First-principles data

optPBE-vdW predicts that Y2VRh3 [R-3m] has an average DOS within approximately ±0.4 eV of the Fermi level of 0.664 states/eV per atom.
DFT (r2SCAN) gives a neutral Si vacancy in CaAg2GeSi [I4mm] (25 atoms/cell) an average DOS within approximately ±0.4 eV of the Fermi level of 0.334 states/eV per atom.
r2SCAN+D3(BJ)-ATM gives S substituting for O (site 2 of 3) in Sr2Cu3O5 [Cmmm] (1 in 20) an average DOS within approximately ±0.4 eV of the Fermi level of 0.254 states/eV per atom.
MS-B86bl predicts that a P-for-C substitution in V3SiC [Cmcm] (1/6 substitution) has an average DOS within approximately ±0.4 eV of the Fermi level of 0.628 states/eV per atom.